Calculated properties

At the r²SCAN level, Ce2CuLaN4 in Cmcm shows a calculated lowest direct bandgap of 1.25 eV. According to r²SCAN shifted to the HSE06 gap, F5OPbV in Pbcm has an optical absorption edge at 1 μm⁻¹ (direct transitions only) of 3.85 eV, a calculated energy difference ΔE (absorption onset minus band gap) of 0.20 eV, an optical absorption edge at 10 μm⁻¹ (direct transitions only) of 5.06 eV, a linear absorption coefficient (direct transitions, 589 nm) of 0.00 per μm and a η_max of an ideal 0.5 μm thick solar cell (direct transitions only) of 0.3 %. According to r²SCAN, Na5Al3F14 in P4/mnc has a hole mass parallel to the c-axis of 4.2 m₀. At the r²SCAN+rVV10 level, Cl4GdH2Tm in P-6m2 (remark: 4f levels left out) shows a calculated lowest direct bandgap of 3.83 eV. According to r²SCAN, Mg2Pt3CuSi4 in P-4m2 has a density of states at the Fermi level of 0.41 per eV per atom. At the r²SCAN level, Fe9Ge2Zn in I4/mmm shows an on-site magnetic moment m_Zn of -0.08 μ_B and an on-site magnetic moment m_Ge of -0.08 μ_B. At the r²SCAN+rVV10 level, C13H8Cu2N3O4 in Cc shows a first-neighbor distance r(C–H) of 1.08 Å, a first-neighbor distance r(C–N) of 1.17 Å, a first-neighbor distance r(C–O) of 1.24 Å, a smallest carbon–carbon separation d_min of 1.38 Å, a first-neighbor distance r(Cu–C) of 1.82 Å and a first-neighbor distance r(Cu–O) of 1.95 Å. At the r²SCAN level, CuMg3Rh4 in Pmmm shows a modulus of elasticity in shear of 66.9 GPa, an elastic modulus (E) of 174 GPa, a lateral contraction ratio ν of 0.30, a crystal density of 8.04 g cm⁻³, a B of 143 GPa and a Ranganathan–Ostoja-Starzewski anisotropy index of 0.91. According to HSE06, O7Sr2Ta2 in Fd-3m has a calculated VBM–CBM gap of 3.08 eV. When O7Sr2Ta2 (Cmcm) is measured, the band gap is 4.55 eV (powder). At the r²SCAN level, Y2RuIr3P4 in P-4m2 (remark: metallic, and in good metals electrons carry most of the heat) shows a ratio of bulk to shear moduli (K/G) of 2.48, a speed of longitudinal sound waves of 5.48 km/s, a transverse elastic wave velocity vt of 2.80 km/s, an average elastic wave velocity vm of 3.14 km/s, a Debye temperature of 371 K and a minimum phonon thermal conductivity of 0.97 W/mK. At the r²SCAN+rVV10 level, BaBr6Rb2Sr in P2_1/c shows a me* along b of 0.36 m₀, an effective mass mn* for electrons 12° away from the a axis of 0.38 m₀ and a conduction-band effective mass at 12° from the normal to the (001) plane of 0.39 m₀. At the r²SCAN level, AlFe3Mn in P2_1/c shows an elastic constant C11 of 224 GPa, an elastic constant C12 of 80.6 GPa, an elastic constant C13 of 67.2 GPa, an elastic constant C22 of 240 GPa, an elastic constant C23 of 32.6 GPa and an elastic constant C33 of 286 GPa. According to r²SCAN, FeGa3Ta2 in P6_3/mmc has a 4p orbital population per Ga atom (occupied states) of 2.4 and a normalized first moment of the occupied Ga 4p projected density of states about EF of -4.59 eV. According to r²SCAN, Ca2Rh3GaGe4 in P-4m2 has an Im ε_inter at ħω = 3 eV of 8.0 and an Im ε_inter at ħω = 5 eV of 7.1. According to r²SCAN, C3Ga4NTi8 in P-3m1 has a CIELAB lightness L* of 77, a CIELAB a* of -2, a CIE b* of 5 and a CIELAB chroma C* of 6. According to r²SCAN, AgAu6Zn5 in Cmmm has an unscreened free-carrier plasma energy ħω_p of 8.44 eV, a minimum unscreened plasma energy over polarizations of 8.01 eV, a plasmonic quality factor −ε1/ε2 at 633 nm of 2.3, a fraction of incident sunlight absorbed by an opaque specimen of 17 %, a visible light transmission (VLT) through a 10 nm film of 36 % and a hyperbolic bandwidth of 0.00 eV. At the r²SCAN level, Ce2IrNi in P2_1/m shows an atomic volume of 21.2 Å³/atom. According to HSE06, C12H10ClFN2O2 in P-1 has a calculated lowest direct bandgap of 3.92 eV and a calculated Eg^SOC of 3.84 eV. According to r²SCAN, C3Ge3Nb2Sc4 in C2/c has a Sc 3d partial density of states at the Fermi level per eV per Sc atom of 0.45, a Nb 4d partial density of states at the Fermi level per eV per Nb atom of 0.78, a Ge 4s partial density of states at the Fermi level per eV per Ge atom of 0.012, a Ge 4p partial density of states at the Fermi level per eV per Ge atom of 0.19 and a C 2p partial density of states at the Fermi level per eV per C atom of 0.10. At the r²SCAN level, Fe4Ta5V in P4/mmm shows an avg. Bader charge (Ta) of 0.61 e, an avg. Bader charge (V) of 0.32 e and an avg. Bader charge (Fe) of -0.84 e. According to r²SCAN+rVV10, Ba2CuS5U in Cmc2_1 has a magnetic moment per atom of 0.00 μ_B/atom. At the r²SCAN+rVV10 level, Cs3KNp2Se6 in C2/m shows a first-neighbor distance r(Np–Se) of 2.68 Å, a first-neighbor distance r(K–Se) of 3.21 Å and a first-neighbor distance r(Cs–Se) of 3.45 Å. At the r²SCAN shifted to the HSE06 gap level, SrCa3IrO6 in C2 shows a real part of the refractive index for E ∥ b at 589 nm of 1.51, a refractive index at 589 nm nearly normal to the ab plane of 1.59 and a real part of the refractive index at 589 nm with the electric field 3° off the a axis of 2.32. According to r²SCAN+U, Rb2LiTiF6 in Immm has a crystal density of 4.02 g cm⁻³. According to r²SCAN, C3In3Nb2Ta4 in C2/c has a (ρλ)_max (worst transport axis) of 28.4 ×10⁻¹⁶ Ω m². At the r²SCAN+rVV10 level, Te2YZn in Amm2 shows an Im ε_inter at ħω = 3 eV of 12 and an Im ε_inter at ħω = 5 eV of 11. According to r²SCAN+rVV10, As2Hg in P-3m1 has an average electron effective mass of 0.20 m₀. At the r²SCAN level, AlAu4In in C2/m shows a (ρλ)_max (worst transport axis) of 12.1 ×10⁻¹⁶ Ω m². According to r²SCAN+U shifted to the HSE06 gap, As3GdMn3Na3O15 in P6_3/m has a refractive index extrapolated to infinite wavelength of 1.84, an optical permittivity ε_opt of 3.38, an index of refraction at 589 nm of 1.89, an optical birefringence (λ → ∞) of 0.094, a birefringence at 589 nm of 0.113 and an Abbe number Vd of 21. At the r²SCAN level, Ag4EuSb2 in R-3m shows a real part of the dielectric constant at a wavelength of 633 nm of 11 and an optical dielectric constant (imaginary part, 633 nm) of 21. According to r²SCAN+rVV10, Br2NiS6 in P-1 has an average electron effective mass of 1.50 m₀. At the r²SCAN+rVV10 level, C2H6N2O in P2_12_12_1 shows a convex hull distance ΔE_hull of 66 meV/atom, a cohesion energy of 4.24 eV per atom and a crystal density of 1.33 g cm⁻³.